Simulation summary

At the DFT (r2SCAN) level, a S dopant on an O site neighboring a Ti dopant on a Hf site in baddeleyite-type HfO2 (charge +2, on the O site with 3 Hf at 2.04 to 2.14 Å) (remark: such values missed their lab check) shows an initial-state O 1s binding-energy shift from the perfect crystal (one atom 1.9 Å from the defect's centre) of 2.68 eV, an initial-state O 1s binding-energy shift from the perfect crystal (one atom 2.2 Å from the defect's centre, the lower in value of 2 sorts there) of 0.67 eV, an initial-state O 1s binding-energy shift from the perfect crystal (one atom 2.2 Å from the defect's centre, the higher in value of 2 sorts there) of 0.79 eV, an initial-state O 1s binding-energy shift from the perfect crystal (one atom 2.7 Å from the defect's centre) of 0.57 eV, an initial-state O 1s binding-energy shift from the perfect crystal (one atom 2.9 Å from the defect's centre) of 0.72 eV and an initial-state O 1s binding-energy shift from the perfect crystal (one atom 3.0 Å from the defect's centre) of 0.54 eV.

According to DFT (r2SCAN), an Y dopant on a La site neighboring the O self-interstitial in A-La2O3 (charge 0, on the O site with 6 La at 2.73 Å) (remark: such values missed their lab check) has an initial-state O 1s binding-energy shift from the perfect crystal (one atom 1.2 Å from the defect's centre) of 2.35 eV, an initial-state O 1s binding-energy shift from the perfect crystal (one atom 2.1 Å from the defect's centre) of -0.06 eV, an initial-state O 1s binding-energy shift from the perfect crystal (one atom 2.4 Å from the defect's centre, the lower in value of 2 sorts there) of -0.03 eV, an initial-state O 1s binding-energy shift from the perfect crystal (one atom 2.4 Å from the defect's centre, the higher in value of 2 sorts there) of 2.42 eV, an initial-state O 1s binding-energy shift from the perfect crystal (one atom 2.7 Å from the defect's centre) of -0.02 eV and an initial-state O 1s binding-energy shift from the perfect crystal (one atom 3.1 Å from the defect's centre) of 0.03 eV.

At the DFT (r2SCAN) level, a Ti dopant on a Hf site neighboring a Hf vacancy in hafnon (HfO4Si) (charge 0) (remark: such values missed their lab check) shows an initial-state O 1s binding-energy shift from the perfect crystal (one atom 4.0 Å from the defect's centre) of -1.30 eV and an initial-state Si 2p binding-energy shift from the perfect crystal (one atom 4.0 Å from the defect's centre) of -0.06 eV.

According to DFT (r2SCAN), a Mg dopant on a Hf site neighboring a Sc dopant on a Hf site in HfO4Zr (space group Pc) (polar orthorhombic phase, Hf and Zr in alternate (001) planes, charge -1) (remark: such values missed their lab check) has an initial-state O 1s binding-energy shift from the perfect crystal (one atom 1.0 Å from the defect's centre) of 2.01 eV, an initial-state O 1s binding-energy shift from the perfect crystal (one atom 1.7 Å from the defect's centre) of 1.77 eV, an initial-state O 1s binding-energy shift from the perfect crystal (one atom 2.0 Å from the defect's centre) of -0.57 eV, an initial-state O 1s binding-energy shift from the perfect crystal (one atom 2.5 Å from the defect's centre) of -0.36 eV, an initial-state O 1s binding-energy shift from the perfect crystal (one atom 2.7 Å from the defect's centre) of -0.26 eV and an initial-state O 1s binding-energy shift from the perfect crystal (one atom 2.9 Å from the defect's centre) of -0.36 eV.

At the DFT (r2SCAN) level, a Ca dopant on an Y site neighboring an O vacancy in C-type O3Y2 (charge +1, on the Y site with 6 O at 2.28 Å) (remark: such values missed their lab check) shows an initial-state O 1s binding-energy shift from the perfect crystal (one atom 3.7 Å from the defect's centre) of 0.33 eV, an initial-state O 1s binding-energy shift from the perfect crystal (one atom 3.8 Å from the defect's centre) of 0.28 eV, an initial-state O 1s binding-energy shift from the perfect crystal (one atom 4.4 Å from the defect's centre) of 0.50 eV, an initial-state O 1s binding-energy shift from the perfect crystal (one atom 5.0 Å from the defect's centre) of 0.52 eV and an initial-state O 1s binding-energy shift from the perfect crystal (one atom 5.3 Å from the defect's centre) of 0.59 eV.

According to DFT (r2SCAN), Ca on Zr's site next to interstitial F in monoclinic ZrO2 (space group P21/c) (charge -3) (remark: such values missed their lab check) has an initial-state O 1s binding-energy shift from the perfect crystal (one atom 2.0 Å from the defect's centre) of -1.23 eV, an initial-state O 1s binding-energy shift from the perfect crystal (one atom 2.1 Å from the defect's centre) of -1.11 eV, an initial-state O 1s binding-energy shift from the perfect crystal (one atom 2.6 Å from the defect's centre) of -0.81 eV, an initial-state O 1s binding-energy shift from the perfect crystal (one atom 2.7 Å from the defect's centre) of -0.87 eV, an initial-state O 1s binding-energy shift from the perfect crystal (one atom 3.0 Å from the defect's centre, the lower in value of 2 sorts there) of -0.60 eV and an initial-state O 1s binding-energy shift from the perfect crystal (one atom 3.0 Å from the defect's centre, the higher in value of 2 sorts there) of -0.39 eV.